Computed values

| Crystal | Symmetry | Case | Functional | Remark | Result |
|---|---|---|---|---|---|
| gas-phase dissociative ionization e⁻ + Sb(SMe)3 → Sb(SMe)2 + SMe⁺ (rearranged) + 2 e⁻ | - | - | B2GP-PLYP-D3(BJ)//ωB97X-D3(BJ) | not checked against measurements | thermochemical threshold energy at 0 K 10.36 eV |
| O vacancy decorated with NH near the interface of amorphous SiO$_{2}$ on amorphous InGaZnO$_{4}$ | - | 0.3 angstroms inside the SiO$_{2}$ (amorphous) from interface 1 | HISS | one site in one model; a nearby site is lower; a lower state of another sort isn't counted; the passivant doesn't stay bonded at the defect; includes a wider rearrangement of the stack; not checked against measurements | binding energy (positive if bound) relative to a free NH radical (charge +2 before and after) 3.97 eV; binding energy (positive if bound) relative to a free NH radical (Fermi level at mid-gap of amorphous InGaZnO4) 3.97 eV |
| orthorhombic Si$_{2}$CN$_{4}$ | Aea2 | Rh dopant on a C site ($\mathrm{Rh_{C}}$) | r²SCAN with HSE06 band edges | less sure for a partly filled d or f shell; an unsure finite-size correction; the carriers may be the host's own; a charge may not be stable; the host's gap may be too narrow | transition level above valence band (-2/-3) 4.98 eV; transition level below conduction band (-2/-3) 0.79 eV |
| bilayer of a-ZrO$_{2}$ on top of a-Al$_{2}$O$_{3}$ | - | O vacancy (charge +1; spin moment 1 μB; 1.8 Å into the amorphous ZrO2 from the interface; nearest its centre are O at 2.0 Å, Zr at 2.2 Å and O at 2.3 Å) in a stack | PBEsol on HSE06 geometries | atoms' shifts narrowly missed their lab check; one small model of the interface | initial-state O 1s binding-energy shift caused by the defect (one atom 2.0 Å from the defect's centre) 0.47 eV; initial-state Zr 3d binding-energy shift caused by the defect (one atom 2.2 Å from the defect's centre) -0.09 eV; initial-state O 1s binding-energy shift caused by the defect (one atom 2.3 Å from the defect's centre, the lower in value of 2 sorts there) 0.46 eV; initial-state O 1s binding-energy shift caused by the defect (one atom 2.3 Å from the defect's centre, the higher in value of 2 sorts there) 0.52 eV; initial-state Zr 3d binding-energy shift caused by the defect (one atom 2.3 Å from the defect's centre) 0.25 eV; initial-state O 1s binding-energy shift caused by the defect (one atom 2.4 Å from the defect's centre) 0.66 eV |
| the reaction CH3CCH* → CH2CCH* + H* on Al-terminated Ni2Al3(10-11) | - | - | r²SCAN+rVV10//rev-vdW-DF2 | not checked against measurements | reaction energy (each species adsorbed separately) -0.20 eV |
| oxidation of the Ge–Si bond in SiGe (modeled as a GeH$_{3}$-SiH$_{3}$ cluster) by H$_{2}$O$_{2}$ together with F⁻ in aqueous solution | - | 3 additional explicit water molecules, 1 M preassociated etchant, stepwise oxidation | ωB97M-V/SMD//B3LYP-D4 | this method missed its lab check; ωB97M-V's barriers for Ge and SiGe are far above those from measured etch rates | gas-phase electronic part of the Gibbs energy barrier at 25 °C -1.5 kJ/mol; continuum solvation part of the Gibbs energy barrier at 25 °C 60.7 kJ/mol; zero-point part of the Gibbs energy barrier at 25 °C -5.0 kJ/mol; thermal enthalpy part of the Gibbs energy barrier at 25 °C 4.4 kJ/mol; entropic (-TΔS) part of the Gibbs energy barrier at 25 °C 37.9 kJ/mol |
| initially bare GaAs(110), after adsorbing 13.3 O per nm² | - | reaction H2O(g) → O(surface) + H2(g), 1.35 nm² cell | rev-vdW-DF2//r²SCAN+rVV10 | r2SCAN+rVV10 missed its lab check on metals; a rebuilt layer, which a real surface needn't reach | mean reaction energy (from zero up to this coverage) -0.03 eV |
| amorphous indium gallium zinc oxide with an atomic ratio of In:Ga:Zn = 3:2:1 | - | O atom (bonded to 2 In and 2 Ga; 3.51 Å from the defect) at an O vacancy with two H 2.1 and 4.1 Å away (charge +2; as one H on metal and a hydroxyl; the missing O was bonded to 1 In and 2 Ga; the metals nearest to the vacant site are Ga at 2.4 Å, In at 2.5 Å, Ga at 2.6 Å, In at 3.2 Å and In at 3.3 Å) | HSE06 on r²SCAN geometries | such values missed their lab check; a learned potential made the glass | quadrupole coupling C_Q of ¹⁷O -3.11 MHz |
| C dangling bond (backed by three Si, a C adatom over a second-layer C) near the interface of SiO2 on the polar faces of 4H-SiC (model 2) | - | 0.5 Å into the amorphous SiO2 from interface 1, the Si face, (0001), of 4H-SiC against SiO2, total charge 0, reaction: C• + H2 → C-H + H | HISS | one path at one site in one model; the released atom ends up bonded, not free; the same calculation in HSE06 missed its lab check | energy of the initial state relative to the neutral dangling bond alone and H2 in the gas 0.46 eV; energy of the transition state relative to the neutral dangling bond alone and H2 in the gas 0.76 eV; energy of the final state relative to the neutral dangling bond alone and H2 in the gas -2.51 eV |
| amorphous In-Ga-Zn oxide (In:Ga:Zn = 2:1:3) | - | Zn atom (bonded to 4 O; 3.83 Å from the defect) at an O vacancy (charge 0; the missing O was bonded to 1 In and 2 Zn; nearest metals Zn at 1.2 Å, In at 1.8 Å, Zn at 2.5 Å, Zn at 3.3 Å and Zn at 3.3 Å) | LAK on r²SCAN geometries | such values missed their lab check; a learned potential made the glass | quadrupole coupling C_Q of ⁶⁷Zn 25.4 MHz |
| diamond (C) | - | substitutional Au dopant ($\mathrm{Au_{C}}$), charge +2, spin 1/2, about C3v symmetry, nucleus: C with 4 C at 1.50 to 1.56 Å and 1 Au at 2.54 Å, 1.5 Å from the atom with the most spin, mean of 3 alike | r²SCAN on HSE06 geometries | - | net spin on the atom (in its Voronoi cell) 0.000 electrons |
| interstitial H in a non-crystalline In-Hf-Zn mixed oxide (In:Hf:Zn = 3:1:2 by moles of metal) | - | averaged over sites | r²SCAN | a learned potential made the glass; not checked against measurements; the RPA puts such levels lower in energy; some of its traps are shallow in r2SCAN, and may ionise in a larger cell | transition level below conduction band (+1/-1) -0.61 eV; transition level below conduction band (+1/-1, after any downhill hop at each charge) -0.62 eV |
| reaction Mo(PhMe)2* → Mo(cyclo[C(CH2)CHCHCHCHCH])(PhMe)* + H* on Mo(110) precovered with 1.1 PhMe per nm² | - | 1.75 nm² surface supercell | rev-vdW-DF2 | the barrier may be far too high, as the path may not begin at the reactant's lowest pose | C-H distance in the transition state (breaking bond) 1.45 Å; magnitude of the transition state's imaginary frequency (rigid slab) 905 cm-1; net Bader charge on the adsorbate in the transition state -0.93 e; zero-point correction to the forward barrier -0.14 eV |
| O interstitial (O_i) near the interface, o-Hf$_{0.5}$Zr$_{0.5}$O$_{2}$(100) on a-Al$_{2}$O$_{3}$ | - | 0.6 Å into the orthorhombic Hf0.5Zr0.5O2 from interface 1, bonded to 1 Al + 1 Hf + 1 O + 1 Zr at charge +2, bonded to 1 Al + 1 Hf + 1 Zr at charge -2 | HSE06 | one site in one model | net spin moment (charge state +1) 1 μB; length of the O atom's shortest bond, to O (charge state +1) 1.311 Å; intrinsic atomic orbital (IAO) charge of the O atom (charge state +1) -0.24 e; largest Hirshfeld spin of one atom, on O (charge state +1) 0.55 μB |
| zincite (ZnO) | - | Ag dopant on a Zn site ($\mathrm{Ag_{Zn}}$), charge state -1, free-carrier scattering neglected, directionally averaged | HSE06 (partly with r²SCAN force constants) + T-matrix and Boltzmann transport | the same calculation in r2SCAN missed its lab check on dopants that give free carriers; the defect's scattering is probably a little low | threshold defect concentration (lowering the lattice thermal conductivity at 300 K by 10%) 6.1e+18 cm⁻³; threshold defect concentration (lowering the lattice thermal conductivity at 300 K by 50%) 1.4e+20 cm⁻³ |
| sapphire (Al$_{2}$O$_{3}$) | - | defect pair of a La dopant on an Al site and an O vacancy ($\mathrm{La_{Al}}$–$\mathrm{V_{O}}$), μ$_{tot}$(q = +3) = 1 μB, μ$_{tot}$(q = +2) = 0 μB | DD-r²SCAN | such values missed their lab check | vertical emission energy if radiative (electron capture at charge +3) 7.10 eV; vertical photoionization energy (hole release from charge +3) 3.05 eV |
| 4H-SiC | - | defect pair of a Ti dopant on a Si site and a N interstitial defect ($\mathrm{Ti_{Si}}$–$\mathrm{N_{i}}$), 4H polytype, charge 0, spin 1/2, on the quasi-cubic site of Si, about Cs symmetry, nucleus: Si with 1 N at 1.67 Å and 3 C at 1.85 to 1.86 Å, 1.67 Å from the atom with the most spin | r²SCAN on HSE06 geometries | - | net spin on the atom (in its Voronoi cell) 0.002 electrons |
| monoclinic InGaZnO$_{4}$ | P2/m | defect pair of a Li dopant on a Zn site and a W dopant on an In site ($\mathrm{Li_{Zn}}$–$\mathrm{W_{In}}$), row-type Ga/Zn arrangement, defect charge +1, spin state 1/2, In position with CN = 6 (O ligands, mean distance 2.19 Å), roughly C1-symmetric | HSE06 | sensitive to the k-mesh | net spin on all the Ga atoms 0.01 electrons; net spin on all the In atoms 0.03 electrons; net spin on all the Li atoms 0.00 electrons; net spin on all the O atoms 0.19 electrons; net spin on all the W atoms 0.77 electrons; net spin on all the Zn atoms 0.00 electrons |
| clean RuO$_{2}$(110) surface | - | ordered monolayer of the thiol C4H10S (R-SH → RS* + H*, R = butyl, H* on a surface anion), grafting density 3.4 molecules/nm², 2 per simulation cell | rev-vdW-DF2 | this kind of calculation missed its lab check; r2SCAN+rVV10's magnetism here may be an artefact; such changes were mostly too negative; without spin, though the layer may be magnetic | change in work function on coating -0.84 eV |
| (001)-(2×1) surface of Si, clean away from the reaction site | - | reaction GeCl3* → GeCl2* + Cl* (decomposition of an adsorbed fragment; the group's Cl moves to a surface Si atom that is two bonds from its site, and its Ge atom bonds to a surface Si atom that is two bonds from its site) at the two atoms of one dimer (Si-GeCl3 and Si-Cl), surface cell area 2.36 nm² | RPBE//r²SCAN+rVV10 | not checked against measurements; the path was followed in a higher electronic state; the surface rearranged as it relaxed | reaction energy -0.82 eV |
| the gas-phase abstraction GeH4 + O → GeH3 + OH | - | - | CCSD(T)//ωB97X-D3(BJ) | the same calculation in ωB97M-V missed its lab check on activation energies; its basis overbinds saddles with such heavy atoms, so the barrier is probably too low | activation enthalpy at 298 K (from separated reactants, triplet path) 11.4 kJ/mol |
| amorphous SiO2 with 1.4 free OH per nm² | - | etch step (*O)2Si(OH)2 + H2O(g) + H2O(g) → (*O)Si(OH)3 + *OH + H2O(g) (H2O breaking the Si-O back bond, with a second H2O as the proton's relay; once the site has reacted with 1 H2O), at the Si that starts bonded to O at 1.61, O at 1.63, O at 1.63 and O at 1.64 Å, whose 1.61 Å bond breaks, 1.45 nm² cell | transition-state theory on HSE06-D3(BJ)//r²SCAN+rVV10 with a ωB97M-V cluster correction | r2SCAN+rVV10 missed its lab check on barriers; a higher saddle may lie on the way; one patch of a glass that a learned potential made; one site of one small amorphous model; the barrier may be largely the molecule's release from another site; the saddle may be that of another motion; the surface is metastable, as it has a lower form | log10 of the rate constant of crossing the barrier in s⁻¹ (from the adsorbed state, 25 °C) -29.1; log10 of the rate constant of crossing the barrier in s⁻¹ (from the adsorbed state, 250 °C) -10.9; log10 of the rate constant of crossing the barrier in s⁻¹ (from the adsorbed state, 600 °C) -1.2 |
| wurtzite BeO | P63mc | S migration by the vacancy mechanism, path: the lowest for long-range travel within one plane, on O's site, paired with a vacancy of O, charge +2 | HSE06 | not checked against measurements | migration barrier 2.56 eV |
| beta-Si3N4 | P63/m | Sc on Si's site, charge 0, spin 1/2, about Cs symmetry, nucleus: Sc with 4 N at 1.97 to 2.06 Å, part of the defect, 2.06 Å from the atom with the most spin | PBEsol on HSE06 geometries | not checked against measurements | quadrupole coupling eQVzz/h of ⁴⁵Sc 17.2 MHz |
| cubic ordered In$_{0.25}$Al$_{0.75}$As | P$\bar{4}$3m | Rh dopant on an In site ($\mathrm{Rh_{In}}$), ordered alloy, chemical potentials referenced to the elemental phases | HSE06 | a hybrid suits this metal reservoir poorly; not checked against measurements | formation energy with Fermi level in mid gap 1.54 eV; most stable charge with Fermi level in mid gap -1 e; formation energy with Fermi level at valence band top (charge +2) 1.04 eV; formation energy with Fermi level at valence band top (charge +1) 1.10 eV; formation energy with Fermi level at valence band top (charge 0) 1.71 eV; formation energy with Fermi level at valence band top (charge -1) 2.61 eV |
| gaseous SbF2Br | - | name: bromodifluoroantimony | G0W0@ωB97X-D3(BJ)//ωB97X-D3(BJ) | - | binding energy of occupied level 1 (counted from the highest, with levels of like energy grouped) 11.1 eV |
| wurtzite GaN | P6$_{3}$mc | defect pair of a Be dopant on a Ga site and a Sc dopant on a Ga site ($\mathrm{Be_{Ga}}$–$\mathrm{Sc_{Ga}}$), charge 0, Cs symmetry, local vibrational mode: the 5th highest of 5, in a phonon gap | r²SCAN | its lab check passed, but had no case like this | isotope shift of the harmonic wavenumber (¹⁵N in place of ¹⁴N at an N 1.67 Å from the defect's Be) -4.4 cm-1 |
| Si dangling bond (backed by three O) with added OH near the interface of SiO2 on Si0.5Ge0.5(001) strained to Si | - | 3.2 angstroms inside the SiO$_{2}$ (amorphous) from interface 2 | HISS | one site in one model; the site was built around H, so may be tight; a lower structure may be missing; not checked against measurements | binding energy (positive if bound) relative to a free OH radical (charge 0 before and after) 5.99 eV; binding energy (positive if bound) relative to a free OH radical (Fermi level at the VBM of Si0.5Ge0.5) 5.99 eV; binding energy (positive if bound) relative to a free OH radical (Fermi level at mid-gap of Si0.5Ge0.5) 5.99 eV; binding energy (positive if bound) relative to a free OH radical (Fermi level at the CBM of Si0.5Ge0.5) 5.99 eV |
| wurtzite GaN co-doped with Mg (16.7% of cation sites) and Ge (16.7% of cation sites) | - | zero stress, single Ga$_{32}$Mg$_{8}$Ge$_{8}$N$_{48}$ SQS, homogeneous polarization switching via the nonpolar h-BN-like phase | PBEsol | the same calculation in r2SCAN+rVV10 missed its lab check; real films switch at far lower fields | intrinsic coercive field from the path's steepest slope (forward) 38.2 MV/cm; intrinsic coercive field from the path's steepest slope (backward) 38.5 MV/cm |
| gas-phase CO⁺ formation via e⁻ + Cr(CO)$_{4}$(N$_{2}$) → Cr(CO)$_{3}$(N$_{2}$) + CO⁺ + 2e⁻ | - | - | ωB97M-V//ωB97X-D3(BJ) | - | thermochemical threshold energy at 0 K 15.71 eV |
| SiH$_{3}$CH$_{3}$* splitting into CH$_{3}$* and SiH$_{3}$* on the (111) facet of C54-TiSi$_{2}$, Si-terminated, with 3.7 N(CH$_{3}$)$_{2}$ per nm² preadsorbed | - | 1.36 nm² surface supercell | optB88-vdW//rev-vdW-DF2 | the same calculation in rev-vdW-DF2 missed its lab check on clean surfaces' barriers; the layer rearranges into a higher form than its reference, and a lower one may exist; it binds differently on the clean surface | energy of the transition state less that on the clean surface, both relative to the gas 1.16 eV |
| amorphous In-Ga mixed oxide with a molar In-to-Ga ratio of 1:2 | - | O atom (bonded to 1 In and 2 Ga at 1.83 to 2.07 Å), pristine, quenched model 7 | r²SCAN | such values missed their lab check; a learned potential made the glass | quadrupole coupling C_Q of ¹⁷O 5.94 MHz; field-gradient asymmetry η 0.33 |